First-principles data

Task: estimate the r2SCAN-L result for Sc2GaAl3N6 (P3m1).
Answer: computed largest gap near EF 1.318 eV and computed energy gap between occupied and unoccupied states 1.318 eV

Q: What does TM give for Sr at the W position in orthorhombic WP₂ (1 out of 12)?
A: The DOS near EF (about ±0.4 eV) is 0.262 states/eV per atom.

Task: estimate the r²SCAN result for the (110) surface of Nb2CN (Cmc21) (12.4 Å film).
Answer: workfunction 2.89 eV

Q: What does r²SCAN give for the (001) surface of SiSn (Pnnm) (10.6 Å film, hydrogen-capped)?
A: The ionization potential (IP) is 4.80 eV.

Q: What does PET-OMat-S (machine-learned potential) give for neutral antisite Au on the Pd sublattice (4-fold site) in tetragonal La₂Pd₃AuAs₄ (P4̄m2) (30-atom cell, chemical potentials of the pure elements)?
A: The ΔEf is 0.67 eV.

Task: estimate the r2SCAN+D4 result for O at the S position in tetragonal ordered Cs₁.₅K₀.₅S (P4̄m2) (1 out of 8).
Answer: ΔE_sub 0.65 eV

Q: What does HSE06 give for Pb at the B position in tetragonal CuBO₂ (I4̄2d) (1 out of 10)?
A: The computed largest gap near EF is 2.599 eV, the computed energy gap between occupied and unoccupied states is 0.112 eV, the M_tot per cell is 1 μB and the maximum atom-resolved spin moment is 0.615 μB.

Q: What does r2SCAN+D3(BJ)-ATM give for a neutral interstitial N atom in cubic Y₄PdGa₁₂ (Im3̄m) (34-atom supercell)?
A: The DOS near EF (about ±0.4 eV) is 0.251 states/eV per atom.

Task: estimate the r2SCAN+SOC result for rhombohedral Ta₅Ti₃C₈ (R3m).
Answer: DOS near EF (about ±0.4 eV) 0.278 states/eV per atom

Q: What does PBEsol give for a neutral vacancy on the Rb sublattice in triclinic RbCrI₃ (P1̄) (30-atom supercell)?
A: The mean radial shift ⟨Δr⟩ of the defect's first neighbours (negative if inward) is 0.046 angstrom and the maximum host-atom displacement is 0.099 angstrom.

Q: What does PBEsol give for neutral antisite P on the As sublattice (site 2 of 3) in rhombohedral In₄Al₂P₃As₃ (R3) (24-atom cell, chemical potentials of the pure elements)?
A: The ΔEf is -0.16 eV.

Q: What does r²SCAN give for Cd3Zn5S5Se3 (Cm)?
A: The computed largest gap near EF is 1.701 eV and the computed energy gap between occupied and unoccupied states is 1.701 eV.

Task: estimate the r²SCAN result for tetragonal Ta₂Ni₃(100) surface (P4/nmm) (film thickness 4.7 Å).
Answer: average nearest-neighbor distance 2.491 angstrom, separation of the film's two opposite outermost atomic planes 2.943 angstrom and minimum distance between any two atoms 2.468 angstrom

Q: What does HSE06 give for orthorhombic Ti₅Cu(100) surface (Cmmm) (film thickness 8.0 Å) (remark: doubtful: it includes the strain energy of another functional's geometry)?
A: The specific surface energy is 1.84 J/m^2.

Task: estimate the HSE06 result for a neutral Mg interstitial in monoclinic Mg₂Cd₃Zn₃O₈ (Pm) (32-atom supercell).
Answer: computed largest gap near EF 1.312 eV and computed energy gap between occupied and unoccupied states 1.312 eV

Q: What does PBEsol give for Sb substituting for Si (site 2 of 2) in MgBeSi2As4 (I-4) (1 in 16) (remark: doubtful)?
A: The ΔE_sub is 1.18 eV.

Q: What does HSE06 give for F at the O position (site 3 of 3) in α-BaZrP₂O₈ (C2/m) (1 out of 24)?
A: The computed largest gap near EF is 4.755 eV, the computed energy gap between occupied and unoccupied states is 1.472 eV, the M_tot per cell is 1 μB and the maximum atom-resolved spin moment is 0.463 μB.

Q: What does PBEsol give for Pb at the Sn position in triclinic CdSnPSb (P1) (1 out of 10)?
A: The ΔE_sub is 0.61 eV.

Q: What does MACE-MPA-0 (machine-learned potential) give for a neutral vacancy on the Al sublattice (next to 10 Al and 2 Ge) in tetragonal Al₈Ge (I4/mmm) (germanium-rich, 27 atoms/cell)?
A: The ΔEf is 0.54 eV.

Q: What does HSE06 give for a (100) thin film of RhPd₄Ni₄ (about 8 Å thick, orientation given in the ordered crystal's axes, with platinum in place of the outermost nickel)?
A: The magnetization M is 0.70 Bohr magnetons per atom.

Task: estimate the HSE06 result for Bi at the Sn position in orthorhombic Pb₂Sn₂Se₃Te (Pmmm) (1 out of 8).
Answer: computed energy gap between occupied and unoccupied states 0.000 eV

Q: What does PBEsol give for monoclinic WHfSiGe₃ (C2)?
A: The reflectance R at λ = 589 nm is 51.51 %, the refractive index at 589 nm is 4.392, the extinction coefficient κ (λ = 589 nm) is 2.674, the refractive index at 193 nm is 1.681 and the extinction coefficient κ (λ = 193 nm) is 3.245.

Task: estimate the v2-sregTM result for a neutral Mn vacancy in MnAl5 (P6322) (36-atom cell).
Answer: DOS near EF (about ±0.4 eV) 0.415 states/eV per atom, spin polarization around the Fermi energy 11.27 %, M_tot per cell 4.241 μB and maximum atom-resolved spin moment 1.175 μB

Q: What does TM give for Bi2Te3-type In2Te3 (R-3m)?
A: The DOS near EF (about ±0.4 eV) is 0.340 states/eV per atom.